First-principles data

Calculations on CsVP2O7 (P2_1/c) with r2SCAN+U yield an elastic tensor component C44 of 32.7 GPa, an elastic tensor component C55 of 41.9 GPa, an elastic tensor component C66 of 63.5 GPa, an elastic tensor component C15 of -0.6 GPa, an elastic tensor component C25 of 5.3 GPa and an elastic tensor component C35 of 1.9 GPa.
With r2SCAN+rVV10, we obtain for Cs2Sc2Sb2S (I4/mmm) an elastic tensor component C11 of 94.8 GPa, an elastic tensor component C12 of 22.2 GPa, an elastic tensor component C13 of 7.3 GPa, an elastic tensor component C33 of 37.0 GPa, an elastic tensor component C44 of 6.1 GPa and an elastic tensor component C66 of 35.2 GPa.
With r2SCAN, we obtain for Ca2Pt2ZnIn3 (Cm) an elastic tensor component C11 of 93.1 GPa, an elastic tensor component C12 of 57.2 GPa, an elastic tensor component C13 of 45.1 GPa, an elastic tensor component C22 of 104 GPa, an elastic tensor component C23 of 79.1 GPa and an elastic tensor component C33 of 95.5 GPa.
Calculations on Cu2AuF8 (P-1) with r2SCAN+rVV10 yield an elastic tensor component C11 of 81.6 GPa, an elastic tensor component C12 of 28.0 GPa, an elastic tensor component C13 of 34.1 GPa, an elastic tensor component C22 of 72.4 GPa, an elastic tensor component C23 of 32.3 GPa and an elastic tensor component C33 of 60.5 GPa.